Calculated properties

When a neutral Ge self-interstitial in Mn₂CrGeS₆ (space group R3, rhombohedral) (30 atoms per supercell) is calculated with DFT-HSE06, the electronic DOS in a window of about ±0.4 eV centered on the Fermi energy is 0.166 states/eV per atom, the spin polarization near the Fermi level is 33.15 %, the net μ_spin per cell is 29.43 μB and the largest local spin magnetic moment μ_spin is 3.939 μB.

We ran OFR2 on TlIn₃Ga₄C₆ (space group Pm, monoclinic) and found that its computed bandgap energy is 0.00 eV.

When the (0001) surface of VAu3 (space group P63/mmc) (9.2 Å film) is calculated with DFT-PBEsol (remark: not the ground state), the electronic DOS in a window of about ±0.2 eV centered on the Fermi energy is 1.124 states/eV per atom, the spin polarization near the Fermi level is 65.38 % and the largest local spin magnetic moment μ_spin is 2.365 μB.

When Al substituting for B in Fe5B2Si (space group I4/mcm) (1 in 8) is calculated with DFT-r2SCAN, the electronic DOS in a window of about ±0.4 eV centered on the Fermi energy is 0.536 states/eV per atom, the spin polarization near the Fermi level is -44.62 % and the largest local spin magnetic moment μ_spin is 2.623 μB.

When Li₁₂Bi₃Sb (space group Imm2, orthorhombic) is calculated with SevenNet-l3i5 (machine-learned potential), the ΔEf is -0.55 eV atom⁻¹.

When the (11-20) Ga₂Al₂NP₃ surface (space group P3m1, trigonal) (5.5 Å thick film) is calculated with DFT-r2SCAN, the EA is 4.20 eV.

We ran DFT-HSE06 on the (11-20) CuGe surface (space group P6₃/mmc, hexagonal) (11.3 Å thick film) and found that its electronic DOS in a window of about ±0.2 eV centered on the Fermi energy is 0.313 states/eV per atom.

When the (11-20) CsLiSnCl₆ surface (space group P312, trigonal) (9.8 Å thick film) is calculated with DFT-r2SCAN, the ionization potential is 6.76 eV.

When substitutional Cd on the In site (site 2 of 3) in Ag₃CuIn₄Te₈ (space group P-4, tetragonal) (1 out of 8) is calculated with DFT-HSE06 (remark: doubtful: it includes the strain energy of another functional's geometry), the substitution energy E_sub is 0.68 eV.

We ran DFT-r2SCAN on WInO₄ (space group I4₁/a, tetragonal) and found that its cell volume per atom is 12.2 Å³/atom.

When a free-standing 2D crystal of Mo₃S₅Te (space group Cm, monoclinic) (1L) is calculated with rVV10, the energy of cleavage is 0.45 J/m2.

When InGaAs2 (space group Cmmm) is calculated with DFT-HSE06, the compression modulus is 59 GPa.

When Zn2SiO4 (space group I-42m) is calculated with DFT-r2SCAN, the reciprocal of the direction-averaged inverse hole effective mass is 1.768 m₀.

When YAu2Al2 (space group I4/mmm) is calculated with MACE-MPA-0 (machine-learned potential), the compression modulus is 97 GPa.

We ran DFT-r2SCAN on Br substituting for O (next to 1 Cu) in Ca2CuO3 (space group Immm) (1 in 15) and found that its electronic DOS in a window of about ±0.4 eV centered on the Fermi energy is 0.176 states/eV per atom.

When ordered Ba₀.₅Sr₀.₅Al (space group Cmcm, orthorhombic) is calculated with DFT-r2SCAN, the cell volume per atom is 40.0 Å³/atom.

When a (001)-oriented surface of OsSi₂ (osmium disilicide) (space group Cmce, orthorhombic) (10.3 Å thick film) is calculated with DFT-r2SCAN, the work function is 4.97 eV.

We ran BEEF-vdW on the (100) LaCuZnGa₂ surface (space group I-4m2, tetragonal) (8.5 Å thick film) and found that its electronic DOS in a window of about ±0.2 eV centered on the Fermi energy is 0.699 states/eV per atom.

We ran DFT-HSE06 on substitutional Cl on the Se site (next to 1 Pb and 5 Sn) in PbSnSe₂ (space group P4/nmm, tetragonal) (x_Cl = 6.25%) and found that its computed energy gap between occupied and unoccupied states is 0.000 eV.

When the (110) Rh₅CuAl₄ surface (space group P4/mmm, tetragonal) (6.3 Å thick film) is calculated with DFT-PBEsol, the electronic DOS in a window of about ±0.2 eV centered on the Fermi energy is 0.700 states/eV per atom.

When a thin film exposing the (001) face of HfTi₂Sb (~8 Å thick, indexed on the ordered crystal's axes) is calculated with DFT-r2SCAN, the work function is 4.02 eV.

When the (001) Tl₂HgBr₄ surface (space group C2/m, monoclinic) (14.8 Å thick film) is calculated with DFT (LDA), the ionization potential is 5.90 eV.

We ran DFT-PBEsol on a neutral missing Ru atom (4-fold site) in Nb₃Ru₅B₂ (space group P4/mbm, tetragonal) (40 atoms per supercell) and found that its electronic DOS in a window of about ±0.4 eV centered on the Fermi energy is 0.334 states/eV per atom.

We ran DFT-HSE06 on the (11-20) CoCuIn₃ surface (space group P3m1, trigonal) (4.4 Å thick film) and found that its computed bandgap energy is 0.00 eV.